{"formula": "the reaction HCOOH* → HCO* + OH* on Ir(111) precovered with 2.5 Me-amd per nm²", "case": "1.61 nm² cell, Me-amd: N,N'-dimethylacetamidinate", "xc": "harmonic transition-state theory on RPBE//rev-vdW-DF2", "remark": "any barrier to entering the layer is left out", "log10(reaction probability per collision from the gas) at 300 °C, site blocking by the layer ignored": -11.6}